Computed values

- triclinic CaCuP2O7 in P-1: r²SCAN bulk over shear modulus 1.69, longitudinal sound speed 5.66 km/s, transverse sound speed 3.26 km/s, mean sound speed 3.62 km/s, Debye temperature 476 K, minimum lattice thermal conductivity 1.3 W/(m K)
- Fe3Pd5 in Cmmm: r²SCAN (remark: metallic, and in good metals electrons carry most of the heat) bulk over shear modulus 2.74, longitudinal sound speed 5.09 km/s, transverse sound speed 2.52 km/s, mean sound speed 2.83 km/s, Debye temperature 349 K, minimum lattice thermal conductivity 0.97 W/(m K)
- tetragonal yttrium magnesium nickel germanide Y2MgNi4Ge3 in P-4m2: r²SCAN (remark: metallic, and in good metals electrons carry most of the heat) bulk over shear modulus 2.59, longitudinal sound speed 5.20 km/s, transverse sound speed 2.63 km/s, mean sound speed 2.95 km/s, Debye temperature 347 K, minimum lattice thermal conductivity 0.91 W/(m K)
- monoclinic Ti8CN2 in C2/m: r²SCAN (remark: metallic, and in good metals electrons carry most of the heat) bulk over shear modulus 1.74, longitudinal sound speed 7.93 km/s, transverse sound speed 4.52 km/s, mean sound speed 5.03 km/s, Debye temperature 627 K, minimum lattice thermal conductivity 1.7 W/(m K)
- monoclinic Sc3PTe in P2_1/m: r²SCAN (remark: metallic, and in good metals electrons carry most of the heat) bulk over shear modulus 1.78, longitudinal sound speed 5.59 km/s, transverse sound speed 3.17 km/s, mean sound speed 3.53 km/s, Debye temperature 376 K, minimum lattice thermal conductivity 0.85 W/(m K)
- hexagonal intermetallic DyPdPb in P-62m: r²SCAN (remark: metallic, and in good metals electrons carry most of the heat) bulk over shear modulus 2.28, longitudinal sound speed 3.56 km/s, transverse sound speed 1.87 km/s, mean sound speed 2.09 km/s, Debye temperature 221 K, minimum lattice thermal conductivity 0.51 W/(m K)
- tetragonal lanthanum molybdenum oxide La2MoO5 in I4/m: r2SCAN+U bulk over shear modulus 2.33, longitudinal sound speed 5.88 km/s, transverse sound speed 3.07 km/s, mean sound speed 3.44 km/s, Debye temperature 413 K, minimum lattice thermal conductivity 1.1 W/(m K)
- rhombohedral lanthanum copper sulfide LaCu3S3 in R-3: r²SCAN bulk over shear modulus 2.40, longitudinal sound speed 4.78 km/s, transverse sound speed 2.48 km/s, mean sound speed 2.77 km/s, Debye temperature 310 K, minimum lattice thermal conductivity 0.77 W/(m K)
- monoclinic yttrium palladium germanide Y3Pd7Ge4 in C2/m: r²SCAN (remark: metallic, and in good metals electrons carry most of the heat) bulk over shear modulus 2.67, longitudinal sound speed 4.71 km/s, transverse sound speed 2.35 km/s, mean sound speed 2.64 km/s, Debye temperature 301 K, minimum lattice thermal conductivity 0.77 W/(m K)
- Pr3Co3Ga in Cmcm: r²SCAN (remark: metallic, and in good metals electrons carry most of the heat) bulk over shear modulus 3.79, longitudinal sound speed 3.50 km/s, transverse sound speed 1.55 km/s, mean sound speed 1.74 km/s, Debye temperature 187 K, minimum lattice thermal conductivity 0.48 W/(m K)
- orthorhombic intermetallic La4Cu3Zn in Pmm2: r²SCAN (remark: metallic, and in good metals electrons carry most of the heat) bulk over shear modulus 4.00, longitudinal sound speed 3.20 km/s, transverse sound speed 1.39 km/s, mean sound speed 1.57 km/s, Debye temperature 159 K, minimum lattice thermal conductivity 0.39 W/(m K)
- orthorhombic lead cyanamide (PbCN2) in Pnma: r2SCAN+rVV10 bulk over shear modulus 2.79, longitudinal sound speed 3.05 km/s, transverse sound speed 1.50 km/s, mean sound speed 1.69 km/s, Debye temperature 201 K, minimum lattice thermal conductivity 0.54 W/(m K)
- cubic ordered InAs0.75P0.25 in P-43m: r2SCAN+rVV10 bulk over shear modulus 2.10, longitudinal sound speed 4.35 km/s, transverse sound speed 2.35 km/s, mean sound speed 2.62 km/s, Debye temperature 259 K, minimum lattice thermal conductivity 0.55 W/(m K)
- Zr2Ni2Ag in P4/mbm: r²SCAN (remark: metallic, and in good metals electrons carry most of the heat) bulk over shear modulus 2.62, longitudinal sound speed 5.11 km/s, transverse sound speed 2.57 km/s, mean sound speed 2.88 km/s, Debye temperature 337 K, minimum lattice thermal conductivity 0.88 W/(m K)
- orthorhombic ordered ScSb0.75As0.25 in Cmmm: r²SCAN (remark: metallic, and in good metals electrons carry most of the heat) bulk over shear modulus 1.67, longitudinal sound speed 5.02 km/s, transverse sound speed 2.90 km/s, mean sound speed 3.21 km/s, Debye temperature 331 K, minimum lattice thermal conductivity 0.72 W/(m K)
- rhombohedral tantalum vanadium silicide Ta2V3Si in R-3m: r²SCAN (remark: metallic, and in good metals electrons carry most of the heat) bulk over shear modulus 2.40, longitudinal sound speed 5.59 km/s, transverse sound speed 2.89 km/s, mean sound speed 3.24 km/s, Debye temperature 395 K, minimum lattice thermal conductivity 1.1 W/(m K)